Compound, Space group, System, Theory, Remark, Result
low quartz (silica), -, "germanium at the silicon position adjacent to sulfur at the oxygen position, charge +1, spin 1/2, about C1 symmetry, nucleus: O with 2 Si at 1.62 to 1.63 Å, 3.04 Å from the atom with the most spin", HSE06, -, net p spin on the atom (in its PAW sphere) 0.022 electrons
4H-silicon carbide, -, "chlorine at the carbon position adjacent to gallium at the silicon position, polytype 4H, total charge Q = 0, local symmetry Cs", r²SCAN, -, "mean distance from Cl to 2 Si neighbours (for the defect's Cl, 96-site cell, one k-point) 2.229 Å; net spin moment 0 μB"
"vacancy-compensated Gd-doped Hf0.25Zr0.75O2 in the antipolar Pbca structure, 12.5% Gd on cation sites, 3.12% V_O on O sites", -, "zero pressure, one Zr21Hf7Gd4O62 SQS", r²SCAN+rVV10, -, volume per cation site 34.48 Å³
CH3NC(CH3)NCH2 adsorbed on Ru(10-15) precovered with 3.0 O per nm², -, 1.35 nm² cell, rev-vdW-DF2, -, net Bader charge on the adsorbate -0.81 e; work function change on adsorption -0.66 eV; highest harmonic wavenumber of the adsorbate 3035 cm-1
gas-phase abstraction Ir(Me-amd)(CO)2 + O → Ir(CH3NC(CH2)NCH3)(CO)2 + OH, -, "Me-amd: N,N'-dimethylacetamidinate", transition-state theory with Eckart tunneling on ωB97M-V//ωB97X-D3(BJ), "not checked against measurements; overstated, as the saddle lies below the reactants", "log10 of the reaction probability per collision (100 °C, high-pressure limit) -2.5; log10 of the reaction probability per collision (200 °C, high-pressure limit) -2.9; log10 of the reaction probability per collision (300 °C, high-pressure limit) -3.1; log10 of the reaction probability per collision (400 °C, high-pressure limit) -3.2"
reaction Hf(MeCp)2* + H* → Hf(MeCp)* + MeCpH* on Si-terminated HfSi(210) (axes b < c < a), -, MeCpH: 1-methylcyclopentadiene, harmonic transition-state theory on rev-vdW-DF2, "this method missed its lab check on barriers; only an estimate, as no saddle converged", "log10 of the backward rate constant in s⁻¹ (300 °C, per site at unit coverages) 11.9"
amorphous In-Ga-Zn oxide (In:Ga:Zn = 1:4:1), -, "Ga atom (bonded to 5 O; 4.00 Å from the defect) at an O vacancy (charge 0; the missing O was bonded to 1 In and 2 Ga; nearest metals Ga at 1.8 Å, In at 1.8 Å, Ga at 2.6 Å, Ga at 3.3 Å and Ga at 3.3 Å)", r²SCAN, such values missed their lab check; a learned potential made the glass, quadrupole coupling C_Q of ⁷¹Ga 12.4 MHz; field-gradient asymmetry η 0.77
m-hafnium oxide, -, "magnesium at the hafnium position adjacent to scandium at the hafnium position, charge -1, atom: Mg with 7 O at 2.03 to 2.30 Å, part of the defect", r²SCAN ΔSCF, "such values missed their lab check, which had only other elements; the frozen core may make Mg's shifts 10 to 20% too large", core-level Mg 2p binding-energy shift (relative to Mg on Hf's site at charge -2) 0.44 eV; initial-state part of the Mg 2p shift (relative to Mg on Hf's site at charge -2) 0.44 eV; final-state (screening) part of the Mg 2p shift (relative to Mg on Hf's site at charge -2) 0.00 eV
baddeleyite (zirconia), -, "palladium at the zirconium position, total spin moment of 1 μB in the -3 charge state and 0 μB in the -4 charge state", r²SCAN, "it has rearranged away from the named sites; a lower electronic state was found; one vibration describes it poorly; such barriers missed their lab check, and real ones can be far lower", classical capture barrier from the configuration-coordinate curves (electron capture at charge -3) 0.74 eV; Marcus capture barrier (electron capture at charge -3) 0.20 eV
HZO (HfZrO4), "Pc, #7", "rhodium at the hafnium position, polar orthorhombic, layer-by-layer Hf/Zr ordering on (001), defect charge -2, total spin 1/2, defect point group ≈ C1", DD-PBE0 on HSE06 geometries, -, net spin on all the Hf atoms 0.00 electrons; net spin on all the O atoms 0.17 electrons; net spin on all the Rh atoms 0.83 electrons; net spin on all the Zr atoms 0.01 electrons
gaseous Hguan, -, "name: N,N'-diisopropyl-N'',N''-dimethylguanidine", binary-encounter-Bethe (BEB) theory on G0W0 levels//ωB97X-D3(BJ), not checked against measurements, total electron-impact ionization cross section at 10 eV 0.555 Å²; total electron-impact ionization cross section at 12 eV 1.48 Å²; total electron-impact ionization cross section at 15 eV 4.45 Å²; total electron-impact ionization cross section at 20 eV 11.6 Å²; total electron-impact ionization cross section at 30 eV 22.3 Å²; total electron-impact ionization cross section at 50 eV 31.1 Å²
"bare, unpassivated (001) surface of the C54 polymorph of TiSi2", -, "Cl atom (bonded to Ti of the surface; Cl-surface Ti 2.31 Å; one of 2 alike) of reacted GeCl4 (split into Ge (on Si) and 4 × Cl (on Ti)), at a coverage of 0.64/nm²", RPBE ΔSCF on r²SCAN+rVV10 geometries, "not checked against measurements; the thin slab distorts; the surface is metastable, as it has a lower form; other products may be lower", "core-level Cl 2p3/2 binding-energy shift (relative to Cl bonded to Ge in gaseous GeCl4, after adding the adsorbate-free surface's work function) -4.45 eV"
"C substituting for O, with H added, near the a-SiO2/a-InGaZnO4 interface", -, "z = 2.2 Å into amorphous InGaZnO4, with z = 0 at interface 2", r²SCAN, one site in one model; one charge is only metastable; the glass itself may hold the carrier; includes a wider rearrangement of the stack; an unsure charge correction; the same calculation in HSE06 missed its lab check, transition level above valence band of amorphous InGaZnO4 (+3/+2) 2.30 eV
Ga2O3 with an amorphous structure, -, "O atom (bonded to 3 Ga; 3.58 Å from the defect) at an O vacancy (charge +2; the missing O was bonded to 3 Ga; nearest metals Ga at 2.4 Å, Ga at 2.7 Å, Ga at 2.8 Å, Ga at 3.0 Å and Ga at 3.0 Å)", r²SCAN, such values missed their lab check; a learned potential made the glass, quadrupole coupling C_Q of ¹⁷O 5.43 MHz; field-gradient asymmetry η 0.56
amorphous Ga-Zn-O with Ga:Zn = 5:1, -, "Ga atom (with a share of the trapped electrons; neighbours O at 1.92, 1.92, 1.93 and 2.33 Å; nearest metal Ga at 2.41 Å; 1.76 Å from the defect) at an O vacancy (charge 0; the missing O was bonded to 3 Ga and 1 Zn; nearest metals Ga at 1.4 Å, Ga at 1.8 Å, Zn at 2.6 Å, Ga at 2.8 Å and Ga at 3.5 Å)", HSE06 ΔSCF on r²SCAN geometries, not checked against measurements; a learned potential made the glass; includes a lasting rearrangement of the glass, core-level Ga 2p binding-energy shift (relative to its element's mean in the defect-free film) -0.72 eV
gallium antimonide (GaSb), "F-43m, #216", "Si_Ga at the Sb core of the 90° Shockley partial dislocation, Burgers vector 1/6⟨112⟩, line along ⟨110⟩, glide plane (111), core structure: glide set, with the double-period reconstruction, one defect per 17.3 Å of line", HSE06 on r²SCAN geometries, "the same calculation in r2SCAN missed its lab check in Si; the core shifts or is rebuilt, so it depends on the defects' spacing; includes the potential of a charged line, which depends on the cell; an electronic state is unsure", "binding energy to the dislocation (positive if they attract, Fermi level 0.1 eV above the valence band) 0.04 eV; binding energy to the dislocation (positive if they attract, Fermi level 0.58 eV above the valence band) 1.04 eV"